DFT results

formula, case, theory, remark, "shortest distance across the site, Si-Si (charge state +2) [Å]"
normal Si-Si bond close to the Si(001)/SiO2 interface in model 3, "1.5 Å inside Si, measured from interface 1, 1 O + 3 Si bonded", DFT-HSE06, one site in one model, 3.06